According to DD-RSH-CAM, Ca on Si's site in GeSi3 in P-4m2 (an ordered alloy, on the 2g site with 2 Si + 2 Ge neighbours at a mean 2.38 Å) (remark: this charge state isn't settled) has a nearest-neighbour Ca–Si distance, charge state -2 of 2.81 Å and a Ca off-site displacement, q = -2 of 1.01 Å.